{"formula": "Ga3AlN3As", "sg": "Pm", "case": "neutral As interstitial, 32-atom cell", "xc": "r2SCAN+D4", "density of states within about 0.4 eV of the Fermi level [states/eV per atom]": 0.104}
{"formula": "Pt2Ta", "sg": "Immm", "case": "(010) slab, 9.8-Å-thick slab", "xc": "PET-MAD-S 1.6 (machine-learned potential)", "surface energy [J/m²]": 2.91}
{"formula": "α-dicobalt silicide", "xc": "r2SCAN", "net magnetic moment [μB per atom]": 0.50}
{"formula": "IrPtSi4", "sg": "Fddd", "case": "Ga substituting for Si, 1 in 16", "xc": "r2SCAN", "lattice constant a [Å]": 8.092, "lattice constant b [Å]": 8.104, "lattice constant c [Å]": 11.44, "mean distance from the doped site to its 10 nearest neighbours [Å]": 2.727, "change in volume per atom [%]": 0.426}
{"formula": "Ag2InZr", "sg": "Fm-3m", "xc": "r2SCAN", "lattice constant a [Å]": 6.759, "density [g/cm³]": 9.075, "mean distance to the nearest neighbour [Å]": 2.927, "shortest distance between two atoms [Å]": 2.927}
{"formula": "OPdSc3", "sg": "Cmcm", "case": "neutral V_Sc (14-fold site), calculated in a cell of 30 atoms", "xc": "r2SCAN", "largest shift of a host atom [Å]": 0.191}
{"formula": "Al6ScTi", "sg": "P4/mmm", "case": "Si_Al (next to 8 Al, 2 Sc and 2 Ti), 1 in every 24 substituted", "xc": "r2SCAN-L", "density of states within about 0.4 eV of the Fermi level [states/eV per atom]": 0.447}
{"formula": "Li2ZrO3 (lithium zirconium oxide)", "sg": "Cmmm", "case": "(010) slab, 9.5-Å-thick slab", "xc": "r2SCAN", "ionization potential [eV]": 6.23}
{"formula": "S7SeTaW3", "sg": "Cm", "case": "Br_S (site 2 of 7), 1 in every 14 substituted", "xc": "HSE06+D3(BJ)", "remark": "doubtful: the average over energy may be far from the value at the Fermi level itself, and can even change the other way", "density of states within about 0.4 eV of the Fermi level [states/eV per atom]": 0.119}
{"formula": "GaMgRu", "sg": "I4mm", "case": "(110) slab, 9.0-Å-thick slab", "xc": "LDA", "work function [eV]": 4.48}
{"formula": "PdAsS", "sg": "P213", "case": "(001) surface, 5.9 Å film", "xc": "sX-LDA", "remark": "doubtful: this k-mesh is coarse for a metal", "work function [eV]": 5.46}
{"formula": "CuRuZn2", "sg": "C2/m", "case": "neutral Zn_Cu, calculated in a cell of 36 atoms", "xc": "r2SCAN", "density of states within about 0.4 eV of the Fermi level [states/eV per atom]": 0.530}
{"formula": "MgRu6As4", "sg": "P-6m2", "xc": "HISS", "density of states within about 0.4 eV of the Fermi level [states/eV per atom]": 0.357}
{"formula": "Si6TaV2", "sg": "C222", "case": "(001) slab, 12.8-Å-thick slab", "xc": "LDA", "remark": "doubtful: it includes the strain energy of another functional's geometry", "surface energy [J/m²]": 2.61}
{"formula": "Ca2F8Rh", "sg": "C2/m", "xc": "PBEsol", "formation energy [eV per atom]": -2.84}
{"formula": "Ga3RhSc4", "sg": "P4/mmm", "xc": "PET-OMAD-S (machine-learned potential)", "volume [Å³ per atom]": 17.7}
{"formula": "Ag2HgSe2SiTe2", "sg": "C2", "case": "neutral Ag_i, calculated in a cell of 32 atoms", "xc": "r2SCAN", "largest shift of a host atom [Å]": 0.688}
{"formula": "MgCN2", "sg": "Pnma", "case": "(010) surface, 6.5 Å film", "xc": "HISS", "theoretical smallest direct gap [eV]": 5.629}
{"formula": "Be2La2O5", "sg": "C2/c", "xc": "HSE06", "theoretical widest gap near the Fermi level [eV]": 5.667, "theoretical gap between filled and empty levels [eV]": 5.667}
{"formula": "InNZr3", "sg": "Cmcm", "case": "O_N, 1 in every 6 substituted", "xc": "MACE-MPA-0 (machine-learned potential)", "substitution energy [eV]": -1.57}
{"formula": "BeGeN2", "case": "(110)-oriented slab, ~7 Å thick, indexed on the ordered crystal's axes, outermost Be replaced by Ca", "xc": "HSE06", "electron affinity [eV]": 1.32}
{"formula": "Ca2PdRhSn4", "sg": "Amm2", "xc": "optB86b-vdW", "density of states within about 0.4 eV of the Fermi level [states/eV per atom]": 0.381}
{"formula": "Ta2MoGe2Si4", "sg": "C2", "xc": "r2SCAN", "density of states within about 0.2 eV of the Fermi level [states/eV per atom]": 0.297}
{"formula": "HfPdZn4", "sg": "P6/mmm", "case": "neutral N interstitial, 36-atom cell", "xc": "r2SCAN+SOC", "density of states within about 0.4 eV of the Fermi level [states/eV per atom]": 0.306}
{"formula": "Ge5Sn", "sg": "Cm", "case": "In_Sn, 1 in every 6 substituted", "xc": "r2SCAN+D3(BJ)", "remark": "doubtful: it includes the strain energy of another functional's geometry", "substitution energy [eV]": 0.10}
{"formula": "CuBC4N4", "sg": "P-43m", "case": "Ga substituting for C, 1 in 16", "xc": "HSE06", "remark": "doubtful", "theoretical widest gap near the Fermi level [eV]": 2.381}
{"formula": "As2BaNa4", "sg": "R-3m", "case": "(10-11) slab, 12.8-Å-thick slab", "xc": "r2SCAN", "ionization potential [eV]": 2.08}
{"formula": "Ge2Pd2S4SeTe", "sg": "Cm", "xc": "GLLB-SC", "mean electron effective mass [electron masses]": 0.38}
{"formula": "Ga6HfV6", "sg": "Immm", "case": "neutral Hf_V (site 2 of 2), calculated in a cell of 26 atoms", "xc": "r2SCAN+D3(BJ)-ATM", "density of states within about 0.4 eV of the Fermi level [states/eV per atom]": 0.766}
{"formula": "YZr2Ga9", "sg": "P4/mmm", "case": "Ta substituting for Zr, 1 in 4", "xc": "PBEsol", "density of states within about 0.4 eV of the Fermi level [states/eV per atom]": 0.390}
{"formula": "BrH2ISr2", "sg": "P4mm", "case": "neutral Br_i, 24-atom simulation cell, with respect to the elemental phases", "xc": "r2SCAN", "formation energy [eV]": 0.40}
{"formula": "Cd2S2SeSn", "sg": "P3m1", "case": "(11-20) slab, 4.0-Å-thick slab", "xc": "HISS", "electron affinity [eV]": 3.11}